Computed values

DFT-PBEsol predicts that monoclinic SrPdO₃ (C2/m, No. 12) (+1% biaxial strain in the (010) plane) (remark: without LO-TO splitting) has an ω_max(Γ) of 607 cm⁻¹. DFT-r2SCAN gives cubic Cs₂RbSbF₆ (Fm3̄m, No. 225) (remark: without LO-TO splitting) an ω_max(Γ) of 461 cm⁻¹. DFT-PBEsol gives orthorhombic MnPtNi₄ (Cmmm, No. 65) (-1.5% uniaxial strain along [100]) (remark: without LO-TO splitting) an ω_max(Γ) of 269 cm⁻¹. rVV10 predicts that CdI2-type VTe₂ (+2.25% shear strain between [1-100] and [11-20]) (remark: without LO-TO splitting) has an ω_max(Γ) of 248 cm⁻¹. MACE-MPA-0+D3(BJ) (machine-learned potential) predicts that monoclinic ordered NaSi₀.₅Ge₀.₅H₃ (Pm, No. 6) (remark: without LO-TO splitting) has an ω_max(Γ) of 1846 cm⁻¹. PET-OMAD-S (machine-learned potential) gives monoclinic Ga₄AlAs₃N₂ (C2, No. 5) (at 8 GPa) (remark: without LO-TO splitting) an ω_max(Γ) of 654 cm⁻¹. DFT-PBEsol predicts that chalcopyrite MgSiP₂ (+2% uniaxial strain along [110], other dimensions held) (remark: without LO-TO splitting) has an ω_max(Γ) of 470 cm⁻¹. DFT-PBEsol gives cubic Sr₂AuAs (Fm3̄m, No. 225) (remark: without LO-TO splitting) an ω_max(Γ) of 128 cm⁻¹. rVV10 predicts that trigonal ordered W₀.₇₅Mo₀.₂₅S₁.₂₅Se₀.₇₅ (P3m1, No. 156) (remark: without LO-TO splitting) has an ω_max(Γ) of 436 cm⁻¹. DFT-PBEsol gives trigonal Ba₃FeBi₂O₉ (P3̄m1, No. 164) (at 3 GPa) (remark: without LO-TO splitting) an ω_max(Γ) of 553 cm⁻¹. DFT-PBEsol gives monoclinic CsNa₂Au₃Br₆ (C2/m, No. 12) (remark: without LO-TO splitting) an ω_max(Γ) of 257 cm⁻¹. DFT-r2SCAN predicts that triclinic CuAg₃Si₂Se₆ (P1, No. 1) (at 0.5 GPa) (remark: without LO-TO splitting) has an ω_max(Γ) of 456 cm⁻¹. MEAM (force field) predicts that B2 PdCu (at 12 GPa) (remark: without LO-TO splitting) has an ω_max(Γ) of 204 cm⁻¹. PET-OMAD-S (machine-learned potential) predicts that cubic AuAl (Pm3̄m, No. 221) (on the lattice of PdAl) (remark: without LO-TO splitting) has an ω_max(Γ) of 248 cm⁻¹. PET-MAD-S 1.6 (machine-learned potential) gives trigonal ordered Ba₀.₅Ca₀.₅AgZn (P3̄m1, No. 164) (remark: without LO-TO splitting) an ω_max(Γ) of 181 cm⁻¹. SevenNet-0 (machine-learned potential) predicts that ilmenite CdSnO3 (R-3) (remark: without LO-TO splitting) has an ω_max(Γ) of 566 cm⁻¹. DFT-PBEsol gives cubic TlAt (Fm3̄m, No. 225) (remark: without LO-TO splitting) an ω_max(Γ) of 48 cm⁻¹. DFT-PBEsol gives rhombohedral ordered Ca₂PCl₀.₅I₀.₅ (R3̄m, No. 166) (remark: without LO-TO splitting) an ω_max(Γ) of 313 cm⁻¹. HSEsol gives PdIn (Pm-3m) (remark: without LO-TO splitting) an ω_max(Γ) of 148 cm⁻¹. rev-vdW-DF2 gives cubic RuRhInSn (F4̄3m, No. 216) (remark: without LO-TO splitting) an ω_max(Γ) of 175 cm⁻¹. PET-OMat-S (machine-learned potential) predicts that rhombohedral ordered Mg₀.₄Hg₀.₂Zn₀.₄S (R3m, No. 160) (remark: without LO-TO splitting) has an ω_max(Γ) of 377 cm⁻¹. HISS predicts that rhombohedral Sc₂Zn₃Ge (R3̄m, No. 166) (remark: without LO-TO splitting) has an ω_max(Γ) of 279 cm⁻¹. SevenNet-0 (machine-learned potential) gives hexagonal InAuO₂ (P6₃/mmc, No. 194) (remark: without LO-TO splitting) an ω_max(Γ) of 585 cm⁻¹. Stillinger-Weber (force field) predicts that Hg4ZnSe2Te3 (R3m) (-3% biaxial strain in the (11-20) plane) (remark: without LO-TO splitting) has an ω_max(Γ) of 297 cm⁻¹.